{"formula": "clean (111) surface of rhodium", "case": "surface Rh atom (bonded to 9 Rh, and to W of the adsorbate; 0.2 Å above the adsorbate-free surface's top heavy atom) beside the adsorbed product of the step WF5* → WF4* + F* (earlier: WF6 dissociates at its bond to F), areal coverage of 1.01 per square nanometer", "xc": "r²SCAN on r²SCAN+rVV10 geometries", "remark": "the product may have lower forms", "initial-state Bader charge of Rh (no core hole) [e]": -0.32, "Bader charge of Rh with the core hole (hole charge included) [e]": -0.42}